Sr3Ge2O7 in I4/mmm | r2SCAN | volume: 12 Å³ per atom
Hg3SbI3 in Pm | PET-OMAD-S (machine-learned potential) (remark: without LO-TO splitting) | highest zone-center phonon: 177 cm⁻¹
Hf6IrCo in I4/mmm | BEEF-vdW | magnetic moment: 0.1 μB per atom
Nb3W2Mo2 in R-3m | r2SCAN | density of states within about 0.2 eV of the Fermi level: 0.502 states/eV per atom
NaAu3ZrTe4 in P-42m, -3.6% biaxial strain in the (100) plane | PET-MAD-S 1.6 (machine-learned potential) | energy relative to the unstrained cell: 14.50 meV/atom | mean in-plane stress, positive in tension: -2.137 GPa
Mg5Ag6Al in Immm | PBEsol | formation energy: -0.2 eV per atom
KPrS2 in R-3m | r2SCAN | theoretical band gap: 0.0 eV
SnGa2GeP4 in Fmm2, using the SnIn2GeP4 cell parameters | PBEsol | density of states within about 0.2 eV of the Fermi level: 0.284 states/eV per atom